According to HSE06, a S–W defect pair (S(O)–W(Hf)) in monoclinic HfO2 (charge 0, spin 1, on the O site with 3 Hf at a mean 2.08 Å, about C1 symmetry, nucleus: Hf with 7 O at 2.04 to 2.25 Å, 3.34 Å from the atom with the most spin) (remark: hardly checked against measurements for such a metal; the isotropic part lacks core polarization) has an A_iso(¹⁷⁷Hf) of 8.71 MHz and a ¹⁷⁷Hf anisotropic hyperfine parameter b (A∥ = a + 2b) of -0.26 MHz.